Calculated properties

According to a mean-field microkinetic model on RPBE//rev-vdW-DF2 (worse than guessing on published processes), thermal ALD of HfSi on Si-terminated HfSi(210) (axes b < c < a) from HfBr4, then SiH3CH3 (doses: 10 Pa for 2 s then 100 Pa for 10 s, with 5 s purges) (remark: this model missed its lab check; saturation is unsure, as dense layers rebuild the surface; no growth of HfSi; that may be false, as this functional puts deposition too far uphill) has a net areal density of Hf atoms added per cycle at 100 °C of 0.00 atoms/nm², a net areal density of Si atoms added per cycle at 100 °C of 0.00 atoms/nm², a net areal density of Hf atoms added per cycle at 200 °C of 0.00 atoms/nm², a net areal density of Si atoms added per cycle at 200 °C of 0.00 atoms/nm², a net areal density of Hf atoms added per cycle at 300 °C of 0.00 atoms/nm² and a net areal density of Si atoms added per cycle at 300 °C of 0.00 atoms/nm².
According to a mean-field microkinetic model on rev-vdW-DF2 (worse than guessing on published processes), thermal atomic layer deposition of HfN from HfI₄ followed by (CH₃)₂NNH₂ on the mixed Hf/N-terminated HfN(100) surface (doses: 10 Pa for 2 s then 100 Pa for 10 s, with 5 s purges) (remark: this model missed its lab check; the model lacks some of a nitride's states, so a lack of growth may be false; no growth of HfN; that may be false, as this functional puts deposition too far uphill) has a net areal density of Hf atoms added per cycle at 400 °C of 0.068 atoms/nm² and a net areal density of N atoms added per cycle at 400 °C of 0.091 atoms/nm².